Calculated properties

BaAg2Sn2 (space group I4/mmm), (100) surface, 4.8 Å film by r²SCAN+SOC => density of states N(E) averaged over approximately EF ± 0.2 eV 0.804 states/eV per atom
Zr-V-Pt compound Zr₂V₃Pt (space group #194), (101̄0) slab, film thickness 4.4 Å by DFT-r2SCAN => density of states N(E) averaged over approximately EF ± 0.2 eV 1.461 states/eV per atom